hydroxylated (-111) face of monoclinic-phase HfO2 bearing 2.3 terminal and 2.3 bridging OH groups per square nanometer, surface Hf atom (bonded to 6 O, and to O of the adsorbate; 1.9 Å below the adsorbate-free surface's top heavy atom) beside the adsorbed product of the step O-Ta(NMe2)4* + H2O → O-Ta(NMe2)3(OH)* + HNMe2 (earlier: Ta(NMe2)5 binds at O-H and loses NMe2 as HNMe2), adsorbed at a surface density of 0.76 × 10¹⁴ per cm² by r²SCAN on r²SCAN+rVV10 geometries (remark: the product may have lower forms) → Bader charge of Hf (ground state) 2.65 e, Bader charge of Hf (with the core hole, counting its charge) 2.80 e